With PBEsol on r²SCAN+rVV10 geometries, we obtain for a Pca2_1 HfO2 (001) slab in vacuum (6 cation layers) (polar axis c, with 2 × (O added as a peroxide) on each face per 26 Å² cell, faces named by its polarization as cut) (remark: not checked against measurements; the film left that phase as it relaxed, and what it became depends on the search) an excess energy per surface area (mean of both faces, relative to the crystal and free O2 at 0 K) of 1.760 J/m², an energy relative to the bulk monoclinic (P21/c) phase and free O2 at 0 K of 539.7 meV per cation and a vacuum level at the polarization's positive face minus that at its negative face of 0.00 eV.

With one-shot HSE06 on r²SCAN+rVV10 orbitals and geometries, we obtain for a Pca2_1 ZrO2 (001) slab in vacuum (6 cation layers) (polar axis c, with 1 × (3 O replaced by 2 N) on each face per 27 Å² cell, faces named by its polarization as cut) (remark: not checked against measurements; the film left that phase as it relaxed, and what it became depends on the search) an excess energy per surface area (mean of both faces, relative to the crystal and free NH3 and H2O at 0 K) of 4.389 J/m² and an energy relative to the bulk monoclinic (P21/c) phase and free NH3 and H2O at 0 K of 1281.1 meV per cation.